Simulation summary

Compound & Symmetry & Theory & Real part of the dielectric function at 633 nm & Optical dielectric constant (imaginary part, 633 nm) \\
\hline
Sr3CaRh & C2221 & r2SCAN+rVV10 & -5.3 & 7.6 \\
cobalt gold selenide Co4AuSe8 & F-43m & r2SCAN & 5.0 & 13 \\
intermetallic La3Tl & Pm-3m & r2SCAN & -12 & 24 \\
intermetallic Sr2Pd2Cu15 & R-3m & r2SCAN & -8.4 & 13 \\
NbPd2Cu & I4/mmm & r2SCAN & 10 & 27 \\
intermetallic Rh2PtIn & I4/mmm & r2SCAN & -9.0 & 33 \\
intermetallic PdGaAl & F-43m & r2SCAN & -15 & 3.3 \\
intermetallic ZrTi2Pd9 & P4/mmm & r2SCAN & 12 & 50 \\
Lu5Ge3O & P63/mcm & r2SCAN & 6.5 & 13 \\
intermetallic Sc2MnZn3 & P63/mmc & r2SCAN & -6.8 & 15 \\
intermetallic Y3Rh7Zn2 & R-3m & r2SCAN & -8.2 & 27 \\
Sc2CuAu2ZnAl2 & P-4m2 & r2SCAN & -6.3 & 20 \\
Sr2AgSn3 & Cm & r2SCAN & 3.2 & 21 \\
intermetallic Ba3In2Sn9 & Immm & r2SCAN & -12 & 24 \\
titanium gold carbide Ti2AuC & R-3m & r2SCAN & 1.9 & 8.9 \\
Sc2Ru5SiB2 & P4/mbm & r2SCAN & 4.4 & 14 \\
intermetallic PtGaSn & F-43m & r2SCAN & -3.8 & 13 \\
intermetallic Mg2SnBi & P4/mmm & r2SCAN+rVV10 & -13 & 5.6 \\
palladium gallium arsenide Pd6GaAs & P4/mmm & r2SCAN & -3.3 & 40 \\
indium gallium telluride In2GaTe4 & I-42m & r2SCAN+rVV10 & 11 & 3.3 \\
RhSbTe & P21/c & r2SCAN & 22 & 24 \\
intermetallic Nb12MoIn3 & Pmmm & r2SCAN & -6.5 & 28 \\
intermetallic Th2Au3Zn & Imm2 & r2SCAN & -8.4 & 22 \\
thallium gallium tin selenide TlGaSnSe3 & Cmcm & r2SCAN+rVV10 & 14 & 7.3 \\